First-principles data

1T-Se2Ti, biaxially strained by +1% in the (0001) plane
functional: rev-vdW-DF2
remark: doubtful: the average over energy may be far from the value at the Fermi level itself, and can even change the other way
electronic density of states near the Fermi level (within about 0.2 eV): 0.341 states/eV per atom

Pd3Au3Sn2 (Amm2), on the lattice of Co3Au3Sn2
functional: WC
electronic density of states near the Fermi level (within about 0.2 eV): 0.371 states/eV per atom

AsCrCuI (R3m, No. 160), +3% (0001) biaxial strain, out-of-plane dimension fixed
functional: DFT-PBE
electronic density of states near the Fermi level (within about 0.2 eV): 0.297 states/eV per atom
⟨v_F⟩: 2.326 10⁵ m/s
DOS spin polarization near E_F: 99.59 %
highest spin moment of any atom: 3.222 Bohr magnetons
energy relative to the unstrained structure: 11.60 meV atom⁻¹
half-trace of the in-plane stress tensor (compression negative): 2.572 GPa

Fe2NiPt (Pmmm, No. 47)
functional: DFT-r2SCAN
electronic density of states near the Fermi level (within about 0.2 eV): 0.574 states/eV per atom
⟨v_F⟩: 4.827 10⁵ m/s
DOS spin polarization near E_F: -50.92 %
highest spin moment of any atom: 3.015 Bohr magnetons

SSeSn (R3m, No. 160)
functional: DFT (LDA)
electronic density of states near the Fermi level (within about 0.2 eV): 0.338 states/eV per atom
⟨v_F⟩: 5.900 10⁵ m/s

BiSb3Te6 (Cm, No. 8)
functional: PBE+D3(BJ)
remark: doubtful
electronic density of states near the Fermi level (within about 0.2 eV): 0.049 states/eV per atom

BiGaPd3S2 (R-3m, No. 166), biaxially strained by +3% in the (10-10) plane
functional: DFT-PBEsol
electronic density of states near the Fermi level (within about 0.2 eV): 0.421 states/eV per atom

ReC2 (P63/mmc)
functional: DFT-PBEsol
electronic density of states near the Fermi level (within about 0.2 eV): 0.384 states/eV per atom
directionally averaged bare plasma frequency: 7.160 eV
basal-plane Drude plasma energy ħω_p: 7.120 eV
free-carrier plasma energy in the c direction: 7.240 eV
orientationally averaged ρλ figure of merit: 6.925 10⁻¹⁶ Ω m²
ab-plane ρ × λ: 7.024 10⁻¹⁶ Ω m²

Li4Mg (C2/m, No. 12), biaxially strained by +3% in the (001) plane
functional: rev-vdW-DF2
electronic density of states near the Fermi level (within about 0.2 eV): 0.484 states/eV per atom
energy relative to the unstrained structure: 4.111 meV atom⁻¹
half-trace of the in-plane stress tensor (compression negative): 1.052 GPa

Co2Ni5 (Immm, No. 71)
functional: WC
electronic density of states near the Fermi level (within about 0.2 eV): 1.254 states/eV per atom
DOS spin polarization near E_F: -74.56 %
highest spin moment of any atom: 1.630 Bohr magnetons

NaS4Ta2, freestanding sheet
functional: DFT-PBE
electronic density of states near the Fermi level (within about 0.2 eV): 0.341 states/eV per atom

Ni2InBi (Pmn21), +3.6% uniaxial strain along [010]
functional: DFT-PBE
electronic density of states near the Fermi level (within about 0.2 eV): 0.610 states/eV per atom
energy relative to the unstrained structure: 2.926 meV atom⁻¹
uniaxial normal stress (compression negative): 1.419 GPa

Ni4YZn (Cmmm, No. 65)
functional: DFT-r2SCAN
electronic density of states near the Fermi level (within about 0.2 eV): 0.624 states/eV per atom

Se2Ta, freestanding sheet
functional: DFT (LDA)
electronic density of states near the Fermi level (within about 0.2 eV): 0.614 states/eV per atom

Ga5N4Sb (I-4m2)
functional: DFT-PBEsol
electronic density of states near the Fermi level (within about 0.2 eV): 0.248 states/eV per atom

CGePbTe, freestanding sheet, in-plane strain: -1%, biaxial
functional: DFT-PBE
remark: doubtful
electronic density of states near the Fermi level (within about 0.2 eV): 0.226 states/eV per atom